First-principles data

Compound & Space group & System & Method & Remark & Isotropic hyperfine coupling constant a_iso of ⁴³Ca [MHz] & Anisotropic ⁴³Ca hyperfine constant b (A∥ = a + 2b) [MHz] \\
\hline
GaN & - & Ca_{Ga}–Mg_{Ga} complex, charge -1, spin 1/2, about Cs symmetry, nucleus: Ca with 4 N at 2.21 to 2.26 Å, part of the defect, 2.23 Å from the atom with the most spin & DD-PBE0 on HSE06 geometries & the isotropic part lacks core polarization & -17.5 & -7.39 \\
cubic Y2O3 & Ia-3 & Ca on Y's site next to a vacancy of O, charge 0, spin 1/2, on the Y site with 6 O at a mean 2.28 Å, about C1 symmetry, nucleus: Ca with 5 O at 2.27 to 2.36 Å, part of the defect, 4.22 Å from the atom with the most spin & DD-PBE0 on HSE06 geometries & the isotropic part lacks core polarization & -20.4 & -2.36 \\
α-Al2O3 & R-3c & Ca_{Al}–V_{O} complex, charge +2, spin 1/2, about C1 symmetry, nucleus: Ca with 8 O at 2.10 to 2.79 Å, part of the defect, 2.78 Å from the atom with the most spin & r²SCAN on HSE06 geometries & the isotropic part lacks core polarization & 2.42 & -0.19 \\
cassiterite (SnO2) & - & Ca_{Sn} defect, charge -1, spin 1/2, about Cs symmetry, nucleus: Ca with 6 O at 2.19 to 2.37 Å, part of the defect, 2.37 Å from the atom with the most spin & PBEsol on HSE06 geometries & the isotropic part lacks core polarization & 1.67 & -0.06 \\